Computed values

Calculations on ordered ZnSe0.875S0.125 in F-43m with DFT-r2SCAN yield an Eb (hydrogenic donor) of 22.3 meV, a donor Bohr radius of 34.3 Å and a total (electronic + ionic) dielectric constant ε0 for screening of a point charge of 9.4.

Calculations on Si3As4 in I-42m with r2SCAN+rVV10 yield an Eb (hydrogenic donor) of 29.9 meV, a donor Bohr radius of 16.9 Å and a total (electronic + ionic) dielectric constant ε0 for screening of a point charge of 14.1.